Simulation summary

The Mössbauer signal from 121Sb nuclei in La3SbTe2 [Immm, no. 71] was studied in r²SCAN+rVV10, where its isomer shift against InSb (Sb) equals 1.21 mm/s, its quadrupole coupling (Sb) equals -1.17 mm/s, its field gradient Vzz (Sb) equals 2.67 ×10²¹ V/m² and its field gradient's asymmetry (Sb) equals 0.55.